Computed values

GGA-PBEsol gives CaCoSi2O6 (space group C2/c) a shortest Ca–neighbor distance in the first coordination shell of 2.318 Å and a maximum first-shell Ca–neighbour separation r_max of 2.661 Å.

GGA-PBE predicts that CaGaGeH (space group #156) ((0001) biaxial strain, ε_∥ = +2%, ε_⊥ = 0) has a shortest Ca–neighbor distance in the first coordination shell of 2.471 Å and a maximum first-shell Ca–neighbour separation r_max of 2.471 Å.